Computed values

With r2SCAN, we obtain for wolframite-type MgWO4 (P2/c) a root-mean-square displacement of Mg along one axis at 0 K of 0.051 Å, a root-mean-square displacement of W along one axis at 0 K of 0.027 Å and a root-mean-square displacement of O along one axis at 0 K of 0.053 Å.
Calculations on mobile holes (h⁺) in Li<sub>4</sub>As<sub>2</sub>O<sub>7</sub> (P-1, no. 2) with HSE06+SOC (remark: The holes are so heavy that they may hop rather than move in bands, which the calculation assumes) yield a Seebeck coefficient S at T = 600 K and doping concentration 1e+18 cm⁻³ of 782 μV/K, a Seebeck coefficient S at T = 600 K and doping concentration 1e+19 cm⁻³ of 583 μV/K, a Seebeck coefficient S at T = 600 K and doping concentration 1e+20 cm⁻³ of 385 μV/K and a Seebeck coefficient S at T = 600 K and doping concentration 1e+21 cm⁻³ of 187 μV/K.
With r2SCAN, we obtain for ZnInAlTeSe<sub>3</sub> (P1, no. 1) a refractive index n for polarisation along θ = 78° from z, φ = −46° from x of 2.575, a refractive index n for polarisation along θ = 17° from z, φ = 86° from x of 2.608 and a refractive index n for polarisation along θ = 77° from z, φ = −138° from x of 2.659.
Calculations on In<sub>3</sub>CrF<sub>6</sub> (R-3, no. 148) with r2SCAN+U yield a calculated E<sub>g</sub> of 1.5 eV.